Computed values

formula & symmetry & case & functional & E$_{vac}$ − E$_{CBM}$ [eV] \\
\hline
monoclinic ordered GeS$_{0.5}$Te$_{0.5}$ & P2$_{1}$/m, #11 & (110) face, 9.9 Å film & DFT-HSE06 & 4.15 \\
orthorhombic Cu$_{2}$SiS$_{3}$ & Cmc2$_{1}$, #36 & (110) face, 16.3 Å film & DFT-PBEsol & 4.32 \\